Calculated properties

crystal, symmetry, case, method, remark, result
intermetallic Rh2NiIn4, "I4/mmm, No. 139", -, SevenNet-0 (machine-learned potential), -, atomic volume 19 Å3/atom
LaAu2ZnGa2, P-3m1, -, hybrid DFT (HSE06), -, calculated energy gap 0.0 eV
Ga2In3AsP4, "R3m, No. 160", -, WC, doubtful: it includes the strain energy of another functional's geometry, enthalpy of formation -0.2 eV atom⁻¹
intermetallic Sr2Ag, "Pnnm, No. 58", -, DFT (r2SCAN), -, electronic DOS in a window of about ±0.2 eV centered on the Fermi energy 0.685 states/eV per atom
ordered MgS0.2Se0.8, "I4/mmm, No. 139", +1.5% isotropic strain within the (001) plane, DFT (r2SCAN), -, static dielectric constant κ 24
HfVNi2Ge4 (hafnium vanadium nickel germanide), "P4mm, No. 99", -, DFT (r2SCAN), -, calculated energy gap 0.0 eV
Zn3BeS2Se2, "R3m, No. 160", -, PET-OMAD-S (machine-learned potential), without LO-TO splitting, maximum zone-center phonon frequency (no LO-TO splitting) 578 cm⁻¹
CaPdRhGe2, I-4m2, -, hybrid DFT (HSE06), -, enthalpy of formation -0.8 eV atom⁻¹